Simulation summary

delafossite CuGaO2 (space group R-3m) by DFT (PBEsol) => formation energy per atom -1.4 eV/atom
NbPt₃ (space group #139) by RPA@r²SCAN => formation energy per atom -0.7 eV/atom
AgIn₂ (space group #194) by hybrid DFT (HSE06) => formation energy per atom 0.0 eV/atom
ZrNbC (space group P-3m1), 2 + 2 superlattice by DFT (r2SCAN) => formation energy per atom -0.7 eV/atom
La₂C₂N₄BrCl (space group #6), superlattice period 1 + 1 by DFT (r2SCAN) => formation energy per atom -1.5 eV/atom
InGaSe2, sheet by SCAN (remark: doubtful: it includes the strain energy of another functional's geometry) => formation energy per atom -0.6 eV/atom
Cd₄MgHgSe₄Te₂ (space group #25), superlattice period 1 + 1 by DFT (PBEsol) => formation energy per atom -0.5 eV/atom
V₂Co₃Rh₃ (space group #166), superlattice period 1 + 1 by DFT (r2SCAN) => formation energy per atom -0.2 eV/atom
RhAuCd₂In₂ (space group #123), superlattice period 2 + 2 by hybrid DFT (HSE06) => formation energy per atom -0.3 eV/atom
Mo₄Rh₂CoNi (space group #25), superlattice period 1 + 1 by OFR2 (remark: doubtful: it includes the strain energy of another functional's geometry) => formation energy per atom -0.1 eV/atom
Ti2CO (space group P4/mmm) by hybrid DFT (HSE06) (remark: doubtful: it includes the strain energy of another functional's geometry) => formation energy per atom -1.8 eV/atom
rock-salt InAs (space group Fm-3m) by RPA@r²SCAN => formation energy per atom -0.1 eV/atom [experiment: InAs (F-43m): formation enthalpy = -57.8 kJ/mol]
WO₃ (space group #173) by DFT (PBEsol) (remark: doubtful: two programs disagree under PBEsol) => formation energy per atom -2.2 eV/atom [experiment: WO3 (P21/c): formation enthalpy = -201.45 kcal/mol (298 K, yellow form)]
TiGaRuIr (space group #166), superlattice period 2 + 2 by hybrid DFT (HSE06) (remark: doubtful: it includes the strain energy of another functional's geometry) => formation energy per atom -1.0 eV/atom
RbCu2Cl2I (space group P21/m) by DFT-LDA (remark: doubtful: it includes the strain energy of another functional's geometry) => formation energy per atom -1.0 eV/atom
YLu (space group #164), superlattice period 2 + 2 by hybrid DFT (HSE06) => formation energy per atom 0.0 eV/atom
MnFeNi₄GaSi (space group #99), superlattice period 2 + 2 by hybrid DFT (HSE06) (remark: doubtful: it includes the strain energy of another functional's geometry) => formation energy per atom -0.4 eV/atom
SrGeO3 (space group Pm-3m) by hybrid DFT (HSE06) => formation energy per atom -2.3 eV/atom
MnCuCo₄Sn₂ (space group #123), superlattice period 2 + 2 by DFT (r2SCAN) (remark: doubtful: it relaxed to a cell whose proportions differ from the given one's by over 8%) => formation energy per atom 0.1 eV/atom
YInN (space group P3m1), 2 + 2 superlattice by WC (remark: doubtful: it includes the strain energy of another functional's geometry) => formation energy per atom -0.8 eV/atom
Al4Se3STe2 (space group Cm) by MS2 (remark: doubtful: it includes the strain energy of another functional's geometry) => formation energy per atom -0.9 eV/atom
Rb₂Al₂BiAsH₂ (space group #6), superlattice period 1 + 1 by DFT (r2SCAN) => formation energy per atom -0.4 eV/atom
Ba2SnPbO6 (space group P4/mmm), 1 + 1 superlattice by r²SCAN+rVV10 => formation energy per atom -2.3 eV/atom
CrV₂C (space group #63) by DFT (PBEsol) => formation energy per atom -0.3 eV/atom